DFT results

crystal, system, method, remark, result
O_3≡Si• defect near the interface of SiO₂ on the polar faces of 4H-SiC, "4.6 Å into the amorphous SiO2 from interface 1, the Si face, (0001), of 4H-SiC against SiO2, total charge 0, reaction: Si-H + NH3 → Si-NH2 + H2", RPBE, one path at one site in one model; an end point may not be fully relaxed; the path dips below its start; not checked against measurements, forward barrier 1.83 eV; reaction energy (final less initial state) -0.50 eV
a Si dangling bond (backed by three N) near the interface of Si3N4 on the polar faces of GaN, "1.0 Å into the amorphous Si3N4 from interface 2, the N face, (000-1), of GaN against Si3N4, total charge 0, reaction: Si• + H2O → Si-OH + H", RPBE, "one path at one site in one model; the released atom ends up bonded, not free; no saddle lies above both ends; not checked against measurements", forward barrier 0.00 eV
"missing O atom near the interface of amorphous SiO₂ with amorphous InGaZnO₄, atomistic model 2", "6.6 Å into the amorphous InGaZnO4 from interface 1, total charge +2, reaction: H in the O vacancy + H on a nearby anion → the vacancy + H2", r2SCAN, one path at one site in one model; the reactants have a lower arrangement; not checked against measurements, forward barrier 1.29 eV
In dangling bond (backed by two As and two O) near the interface of Al2O3 on In-terminated InAs(001), "1.0 Å into the InAs from interface 1, the upper cation-terminated (001) face of InAs against Al2O3, total charge 0, reaction: In• + H2 → In-H + H", RPBE, "one path at one site in one model; the released atom ends up bonded, not free; may include a change elsewhere in the stack; a carrier stays in the bands, so the reacting atoms have another charge; not checked against measurements", forward barrier 2.15 eV; reverse barrier 0.55 eV; reaction energy (final less initial state) 1.60 eV
regular O atom near the interface of amorphous Al2O3 on β-Ga2O3(-201), "1.9 Å into the amorphous Al2O3 from interface 2, total charge +1, reaction: O-H → H on another O, sought towards the channel's middle", HISS, one path at one site in one model; an end point may not be fully relaxed; not checked against measurements, forward barrier 0.19 eV; reverse barrier 0.16 eV; reaction energy (final less initial state) 0.03 eV
oxygen vacancy near the a-Al₂O₃/a-InGa₃Zn₂O₈ interface, "5.2 Å into the amorphous Al2O3 from interface 1, total charge +1, reaction: H in the O vacancy → the vacancy + H on a nearby anion", HSE06, one path at one site in one model; not checked against measurements, forward barrier 2.43 eV; reverse barrier 0.12 eV; reaction energy (final less initial state) 2.31 eV
Si3≡Si• dangling bond near the Al₂O₃/Si(001) interface, "0.9 Å into the Si from interface 1, the upper (001) face of Si against Al2O3, total charge 0, reaction: Si• + H2 → Si-H + H", LC-ωPBE, "one path at one site in one model; the bonds that change differ from those named; the released atom ends up bonded, not free; the same calculation in HSE06 missed its lab check", forward barrier 1.05 eV; reverse barrier 1.76 eV; reaction energy (final less initial state) -0.70 eV
SiO₂/Si₀.₇₅Ge₀.₂₅(001) interface with the Si₀.₇₅Ge₀.₂₅ strained to Si, "Si dangling bond (backed by two Si and one Ge, a centre of the Pb family) near the interface, 0.9 Å into the Si0.75Ge0.25 from interface 1, total charge 0, reaction: Si• + H2 → Si-H + H", HSE06, "one path at one site in one model; the released atom ends up bonded, not free; this method missed its lab check", forward barrier 1.12 eV